Simulation summary

LDA run on silver indium selenide (AgInSe2) in R-3m, substitutional Sc on the Ag site (Sc_Ag), site fraction 1/7 finished: density of states within about 0.4 eV of the Fermi energy = 0.186 states/eV per atom
r2SCAN run on (110) Ca2Bi3 surface in C2/m, 12.0 Å thick finished: mean distance to the closest neighbouring atom = 3.201 Å, distance between the top and bottom atomic planes of the slab = 10.22 Å, shortest nearest-neighbor distance = 3.142 Å
HSE06 run on Cs2CdPb in Cmcm finished: formation energy per atom = -0.21 eV per atom
r2SCAN run on (10-10) La2RuCo3 surface in P63/mmc, 8.9 Å thick (remark: doubtful) finished: specific surface energy = 0.46 J m⁻²
r2SCAN run on Rb2MnF4 in C2/m, Bi substituting for Mn, 1 in 4 finished: a-axis length = 6.051 Å, cell parameter along the b axis = 6.293 Å, lattice parameter c = 7.550 Å, doped-site bond distance d_avg, averaged over the 6 nearest neighbours = 2.377 Å, relative change in volume per atom = 7.545 %
BLYP run on Au3Zn8 in C2/m finished: density of states within about 0.4 eV of the Fermi energy = 0.236 states/eV per atom
LDA run on IrNi2Sb6 in P-31m finished: density of states within about 0.4 eV of the Fermi energy = 0.356 states/eV per atom
r2SCAN run on Ca2Pd4AgSb3 in P-4m2 finished: density of states within about 0.4 eV of the Fermi energy = 0.421 states/eV per atom
PBEsol run on La2YPt4Ga3 in C222, substitutional Al on the Ga site (Al_Ga) (8-fold site), site fraction 1/9 finished: density of states within about 0.4 eV of the Fermi energy = 0.662 states/eV per atom
PBEsol run on ScPd2Sn in P63/mmc finished: density of states within about 0.2 eV of the Fermi energy = 0.494 states/eV per atom, VRH shear modulus G = 44.02 GPa, Young's modulus (Voigt–Reuss–Hill average) = 119.0 GPa, elastic modulus C11 = 221.5 GPa, elastic modulus C12 = 106.8 GPa, elastic modulus C13 = 90.72 GPa
HSE06 run on (11-20) NbCuSe2 surface in P63mc, 3.5 Å thick (remark: doubtful) finished: calculated minimum vertical band gap = 0.328 eV
r2SCAN run on In2GaTe3 in P-3m1, Sn substituting for Ga, 1 in 4 finished: a-axis length = 4.366 Å, lattice parameter c = 10.67 Å, doped-site bond distance d_avg, averaged over the 6 nearest neighbours = 3.115 Å, relative change in volume per atom = 2.230 %